## Cu(100) without adsorbates, one impact of a neutral 25 eV Ar atom, normal incidence, aimed 0.1 Å from the topmost Cu atom, impact parameters 0.10 Å to top-layer Cu and 1.69 Å to Cu lying 1.8 Å below the top, slab temperature 0 K, depth measured from the topmost host atom (negative above it)
r²SCAN molecular dynamics results
remark: one trajectory, not a mean
depth coordinate of the projectile at time 45.6 fs: -1.63 Å
depth coordinate of the projectile at time 63.2 fs: -2.25 Å
depth coordinate of the projectile at time 79.6 fs: -2.86 Å
depth coordinate of the projectile at time 95.6 fs: -3.44 Å

## gallium zinc oxide (amorphous, 1 Ga per 1 Zn), Ga atom (bonded to 4 O; 3.66 Å from the defect) at interstitial H (charge -1; as a hydroxyl; nearest metals Zn at 2.2 Å, Ga at 2.5 Å, Zn at 2.5 Å, Zn at 2.7 Å and Ga at 3.0 Å)
r²SCAN results
remark: such values missed their lab check; a learned potential made the glass; metals trap two of the electrons
⁷¹Ga quadrupole coupling C_Q (eQV_zz/h): 17.2 MHz
EFG asymmetry parameter η: 0.51